Simulation summary

formula; method; minimum Mo-Mo bond length between adsorbate and surface [Å]; minimum bond length from adsorbed-species carbon to surface molybdenum [Å]; minimum bond length from adsorbed-species hydrogen to surface molybdenum [Å]; longest carbon-carbon bond length in the adsorbate [Å]; length of the longest Mo-C bond within the adsorbed species [Å]; length of the longest Mo-H bond within the adsorbed species [Å]
MoH2(cyclo[CCHCHCHCH])Cp adsorbed on Mo(111); rev-vdW-DF2; 2.51; 2.30; 1.92; 1.49; 2.45; 1.99